Computed values

## MgIn2S4 (space group P-42m)
MS2 results
electron effective mass: 0.23 m_e

## Cs₄I₃F (space group Pm3̄m)
MVS results
electron effective mass: 0.43 m_e

## PbSb2O6-type CaSb₂O₆ (space group P3̄1m)
DFT-PBEsol results
electron effective mass: 0.39 m_e

## Ba₂PbS₃ (space group P3̄m1)
DFT-PBEsol results
electron effective mass: 0.34 m_e

## Sr2Sb2O2S3 (space group C2/m)
DFT (LDA) results
electron effective mass: 0.35 m_e

## Sc₃GaInN₅ (space group Imm2)
DFT-r2SCAN results
electron effective mass: 0.36 m_e

## Sn₃S₂Se₄ (space group P3m1)
rVV10 results
remark: doubtful
electron effective mass: 0.29 m_e

## BaBeGeO₄ (space group Cm)
DFT-PBEsol results
electron effective mass: 0.46 m_e

## CuC₂N₃ (space group Cmcm)
HSE06+D3(BJ) results
electron effective mass: 0.42 m_e

## Lu₂Sc₂N₂O₃ (space group Cm)
r²SCAN+D3(BJ)-ATM results
electron effective mass: 1.01 m_e

## BaSO₄ (space group I4₁/amd)
EV93 results
electron effective mass: 0.57 m_e

## In₄GaAl₃P₈ (space group P4̄m2)
TASK results
electron effective mass: 0.31 m_e